Calculated properties

C18H18Br2N2O2 in P-1 (under an applied pressure of 2 GPa) was studied in LDA (remark: doubtful), where its electron band mass equals 2.61 mₑ.
Within LDA, CuCN in P6mm is found to have an electron band mass of 0.52 mₑ.
Within GAM, H2AlCl5 in P1 is found to have an electron band mass of 0.51 mₑ.
the sodium lithium rhodium sulfide NaLi2Rh3S6 in R-3 was studied in TPSS (remark: doubtful), where its electron band mass equals 0.40 mₑ.
Within HSE06+D3, C8H4N2S2 in P21/c (under an applied pressure of 6 GPa) is found to have an electron band mass of 3.74 mₑ.
Within r2SCAN, Sc4Ga3BN8 in P3m1 is found to have an electron band mass of 0.27 mₑ.
C6H11NO2 in P-1 (uniaxially strained by +1% along [010]) was studied in r2SCAN+D3(BJ) (remark: doubtful: a label or description may not fit the structure that was computed), where its electron band mass equals 2.39 mₑ.
C14H14Cl2N2O4Pt in C2/c (under an applied pressure of 6 GPa) was studied in r2SCAN+D3(BJ), where its electron band mass equals 3.28 mₑ.
Within r2SCAN+D3(BJ), C4H4N6S5 in P21/c is found to have an electron band mass of 2.76 mₑ.
Within PBEsol, lead scandium tantalum oxide in P4/mmm (remark: doubtful) is found to have an electron band mass of 0.44 mₑ.
Within PBEsol, AlBaBO3F2 in P63/m (under an applied pressure of 12 GPa) is found to have an electron band mass of 0.92 mₑ.
Within HSE06, the cesium scandium telluride CsScTe2 in P63/mmc is found to have an electron band mass of 0.52 mₑ.